Calculated properties

NbP (space group I4₁md), freestanding 0.66 nm thick membrane with (112) surface orientation, made, 6 atomic planes, asymmetric terminations, Nb-terminated upper surface with an ordered array of 3.4 H adatoms per nm², 300 K, current parallel to [111̄] by RPBE on rescaled r2SCAN geometries (remark: not checked against measurements) => ballistic conductance per unit width 1.97 G₀/nm, ballistic conductance per unit cross-sectional area 0.231 ×10¹⁵ S/m², ballistic conductance per unit area normalised by its bulk value 6.28, conductivity ratio σ/σ_bulk assuming equal, constant relaxation times 3.70
polar Pca2₁ phase of ZrO₂ with 12.5 cat.% V and N on 6.25% of anion sites, fully relaxed at zero stress, one Zr₂₈V₄O₆₀N₄ special quasirandom structure, uniform switching path that exchanges the polar and spacer layers by r2SCAN+rVV10 (remark: the polar phase is strongly distorted; a more distorted form of the stress-free polar phase is lower) => average anion displacement relative to the cations 0.328 Å, path-averaged effective charge of an anion -1.99 e
amorphous Al2O3 on amorphous InGaZn4O7, In atom (bonded to 4 O at 2.02 to 2.14 Å and 1 F at 2.10 Å; bonded to the added F; 2.7 Å into the amorphous InGaZn4O7 from the interface) at an O vacancy with added F (charge +1; 1.0 Å into the amorphous InGaZn4O7 from the interface) in a stack by hybrid DFT (HSE06) (remark: one small model of the interface; includes a wider rearrangement of the stack) => IAO-derived net atomic charge q(In) in the ground state 1.20 e
m-HfO₂, Lu–Ti complex (LuHf–TiHf), lowest formation energy configuration for each q by HSEsol (remark: not checked against measurements) => relaxation volume in charge state 0 -0.4 Å^3